## CaZnGa2Al (space group I-4m2), +3% biaxial strain in the (001) plane
HSE06 results
computed bandgap: 0.00 eV

## SrTa2S5O (space group Cm)
WC results
computed bandgap: 1.27 eV

## 1T-vanadium diselenide, shear strain of +3% between the [1-100] and [11-20] directions
rVV10 results
remark: without LO-TO splitting
highest optical phonon frequency at Γ: 308 cm-1

## Ta-Mo compound TaMo7 (space group P4/mmm)
EAM (force field) results
bulk modulus K: 259 GPa

## Cs5AuO2Se (space group P4/mmm)
LDA results
volume per atom: 33.7 Å³/atom

## CrB-type yttrium monosilicide (space group Cmcm), +3% (100) biaxial strain
LDA results
computed bandgap: 0.00 eV
experiment: unstrained YSi (Cmcm): band gap = 0 eV (metallic, no gap)

## InGaTe3 (space group Cmc21)
PET-OMAD-S+D3(BJ) (machine-learned potential) results
volume per atom: 29.4 Å³/atom

## aluminum gallium titanium oxide (AlGa3TiO8) (space group Cm), 15 GPa
PBEsol results
computed direct band gap: 2.889 eV

## Y-Pd-Ag compound YPd2Ag4 (space group I4/mmm)
PET-OMAD-S (machine-learned potential) results
bulk modulus K: 120 GPa

## Ca2SnGeP4 (space group I-4)
HSE06 results
computed direct band gap: 2.312 eV
directionally averaged hole effective mass (harmonic mean): 0.406 m₀

## CdMn2ZrO6 (space group R3)
OFR2 results
remark: doubtful: it includes the strain energy of another functional's geometry
formation energy: -2.16 eV/atom

## yttrium silver germanide (Y2AgGe) (space group Amm2)
MACE-MPA-0 (machine-learned potential) results
remark: without LO-TO splitting
highest optical phonon frequency at Γ: 163 cm-1

## sodium silver fluoride (NaAgF2) (space group P2_1/m), uniaxially strained by -1% along [100]
DD-RSH-CAM results
computed bandgap: 5.40 eV

## ordered Rb0.5K0.5O (space group C2/c)
SCAN+rVV10 results
volume per atom: 20.1 Å³/atom

## potassium thallium chloride (K2TlCl3) (space group Immm)
LDA results
remark: doubtful
directionally averaged hole effective mass (harmonic mean): 1.002 m₀

## Zn-Sn-Bi compound ZnSnBi2 (space group I-42d), uniaxially strained by +1.5% along [001]
HISS results
near-Fermi-level density of states (DOS, window half-width ≈ 0.2 eV): 0.012 states/eV per atom
strain energy: 0.986 meV/atom
stress along the uniaxial loading direction (positive for tension): 0.643 GPa

## Au3VSSe3 (space group R3m)
HSE06 results
computed direct band gap: 1.585 eV

## aluminum monosulfide (AlS) (space group Fmm2)
rVV10 results
formation energy: -1.03 eV/atom

## Na2CN2 (space group C2/m)
HSE06+BSE results
lowest direct exciton binding energy: 1.289 eV
index of refraction n at a wavelength of 589 nm accounting for electron-hole attraction: 1.826

## Ta-Cu-Al compound TaCu3Al2 (space group P4/mmm)
PBEsol results
basal-plane ρλ: 9.781 10⁻¹⁶ Ω m²
c-axis resistivity scaling figure of merit (ρ_0λ): 23.54 10⁻¹⁶ Ω m²
Poisson's ratio (Voigt–Reuss–Hill average): 0.287
v_L (polycrystal): 5.454 km s⁻¹
speed of sound (shear waves, polycrystal): 2.981 km s⁻¹
θ_D from elastic constants: 417.5 K

## Ti-Mn-Fe compound Ti3Mn2Fe (space group P4/mmm), +3% (001) biaxial strain
PBEsol results
softest optical mode frequency at q = 0 (negative if unstable): 98.50 cm-1

## hafnium tin oxide (HfSnO4) (space group P2/c)
HSE06+BSE results
index of refraction n at a wavelength of 589 nm accounting for electron-hole attraction: 2.041

## calcium aluminum niobium oxide (Ca2AlNbO6) (space group Fm-3m)
MACE-MPA-0 (machine-learned potential) results
arithmetic mean of the Voigt and Reuss shear moduli: 94.49 GPa
polycrystalline Young's modulus (Hill): 239.6 GPa
elastic stiffness constant C11: 305.7 GPa
elastic stiffness constant C12: 105.4 GPa
elastic stiffness constant C44: 90.90 GPa
max. Γ phonon freq. (computed cell): 857.6 cm-1

## TiTaMnNi (space group F-43m), +1% biaxial strain in the (001) plane
HSE06 results
near-Fermi-level density of states (DOS, window half-width ≈ 0.2 eV): 0.837 states/eV per atom
⟨v_F⟩: 3.386 10⁵ m/s
strain energy: 1.535 meV/atom
mean in-plane normal stress in the tension-positive convention: 2.289 GPa

## cobalt tin silicide (CoSnSi) (space group F-43m)
LDA results
elastic stiffness constant C44: 39.12 GPa
Poisson's ratio (Voigt–Reuss–Hill average): 0.353
v_L (polycrystal): 5.146 km s⁻¹
speed of sound (shear waves, polycrystal): 2.455 km s⁻¹
θ_D from elastic constants: 330.5 K

## HfNb3Ga2N2 (space group P3m1)
SevenNet-0 (machine-learned potential) results
volume per atom: 14.8 Å³/atom

## orthorhombic tin selenide (space group Pnma), uniaxially strained by -1.6% along [100]
LDA results
remark: without LO-TO splitting
highest optical phonon frequency at Γ: 188 cm-1

## Z-phase NbCrN, uniaxially strained by +2% along [001]
MACE-MPA-0 (machine-learned potential) results
remark: without LO-TO splitting
highest optical phonon frequency at Γ: 533 cm-1

## magnesium cadmium zinc telluride (MgCd4ZnTe6) (space group P3m1)
PET-MAD-S 1.6 (machine-learned potential) results
softest optical mode frequency at q = 0 (negative if unstable): 16.34 cm-1
Tr(κ_L)/3 at 300 K: 3.670 W/m·K
κ_ph(300 K) perpendicular to the c axis: 3.809 W/m·K
lattice thermal conductivity parallel to c (300 K): 3.391 W/m·K
average κ_L at 300 K (isotopically pure): 3.739 W/m·K

## CsNaI2 (space group P4/nmm)
MS0 results
volume per atom: 48.7 Å³/atom

## TlSe-type In0.5Ga0.5Te, -2% (110) biaxial strain
PET-MAD-S 1.6 (machine-learned potential) results
softest optical mode frequency at q = 0 (negative if unstable): -30.07 cm-1

## Sc-Ti-Au compound Sc3TiAu4 (space group P4/mmm), fixed Sc3TiIr4 cell
SOGGA results
near-Fermi-level density of states (DOS, window half-width ≈ 0.2 eV): 0.886 states/eV per atom